Calculated properties

| Compound | Space group | System | Method | Remark | Result |
|---|---|---|---|---|---|
| W₂Mo₂S₇Se | No. 6 | - | PBE0@PBE | - | calculated minimum vertical band gap 2.674 eV |
| SnSiO4 | Cmmm | (010) surface, 9.8 Å film | HSE06@PBE | - | calculated energy band gap 2.86 eV |
| FeMn | No. 123 | (101) surface, 11.9 Å thick film | PBEsol | doubtful | electronic DOS in a window of about ±0.2 eV centered on the Fermi energy 1.356 states/eV per atom |
| Ba2TiMnO6 | P4/mmm | - | PBEsol | not the ground state; doubtful | electronic DOS in a window of about ±0.4 eV centered on the Fermi energy 0.103 states/eV per atom; spin polarisation near the Fermi level 86.74 % |